Computed values

In2NiY in Cmcm, In–Ni exchange defect, charge: 0 | r²SCAN | total energy change on exchanging the positions of two nearby atoms: 1.40 eV
cubic zirconium vanadate in Pa-3, vanadium–zirconium anti-site defect pair, charge: 0 | r²SCAN | total energy change on exchanging the positions of two nearby atoms: 2.63 eV
BaSe2 in C2/c, Ba and Se on each other's sites, charge: 0 | r²SCAN+rVV10 (remark: ends as another defect, in which an exchanged atom lies far from the site that it was given) | total energy change on exchanging the positions of two nearby atoms: 3.38 eV
Ga2La4O9 cuspidine, Ga–La exchange defect, charge: 0 | r²SCAN | total energy change on exchanging the positions of two nearby atoms: 3.15 eV